First-principles data

## MnCr2O4 [I41md]
PBEsol results
largest local spin magnetic moment μ_spin: 4.199 μB

## CdSiCTe [R3m], Al substitutional on Cd (Al_Cd), 1 in 7
r2SCAN results
electronic density of states near the Fermi level (within about 0.4 eV): 0.172 states/eV per atom

## Si12C10SnGe [Amm2]
r2SCAN results
volume: 11.8 Å³ per atom

## (010)-oriented Mn₃Pd₂Au surface [Cmmm], 12.0 Å film
PBE results
remark: doubtful: it includes the strain energy of another functional's geometry
surface energy per unit area: 1.53 J m⁻²

## (110)-oriented chalcopyrite magnesium silicon arsenide surface [I4̄2d], 6.3 Å film
PBEsol results
mean NN distance: 2.388 angstrom
geometric slab thickness excluding atomic radii: 4.991 angstrom
shortest interatomic contact: 2.242 angstrom

## Zn3CdTe2Se2 [Cmm2]
optB88-vdW results
remark: doubtful: it includes the strain energy of another functional's geometry
ΔH_mix relative to Zn₃CdTe₄ (P4̄3m) and Zn₃CdSe₄ (P4̄3m): 20.22 meV/atom

## ordered In₀.₆Al₀.₄As₀.₈Sb₀.₂ [Cm]
PET-OMat-S (machine-learned potential) results
lowest zone-center optical phonon frequency (negative if imaginary): 48.46 cm^-1

## SnPbSi6C4Ge4 [Pm]
RPBE results
remark: doubtful: it includes the strain energy of another functional's geometry
ΔH_mix relative to SnSi₃C₂Ge₂ (Pm) and PbSi₃C₂Ge₂ (Pm): 42.98 meV/atom